Ga3AlAsBi3 (Pmm2)
functional: DFT-PBEsol
formation energy from the elements: 0.0 eV per atom